{"formula": "amorphous-phase InGaZnO4", "case": "O atom (of a hydroxyl; neighbours Zn at 2.08 Å (which has 4 O), In at 2.22 Å (6 O), Zn at 2.26 Å (5 O); H at 0.969 Å; 0.97 Å from the defect) at interstitial H (charge -1; as a hydroxyl; nearest metals Zn at 2.4 Å, Zn at 2.5 Å, In at 2.6 Å, Zn at 3.0 Å and Ga at 3.4 Å)", "xc": "r²SCAN ΔSCF", "remark": "a learned potential made the glass; metals trap two of the electrons, and in HSE06 such forms are almost never as stable as charge +1; without the cell's charged background, about 0.2 eV higher per unit of positive charge", "ΔBE(O 1s) relative to the O mean in the defect-free film [eV]": 1.16}